Task: estimate the r2SCAN result for a Cd substitutional on Ag in AgS2Y [P3m1, #156] (1 in every 9 substituted).
Answer: substitution energy 0.89 eV

Q: What does SevenNet-l3i5 (machine-learned potential) give for a Si substitutional on S in 2H-NbS2 (1 in every 16 substituted) (remark: doubtful: it includes the strain energy of another functional's geometry)?
A: The substitution energy is 2.03 eV.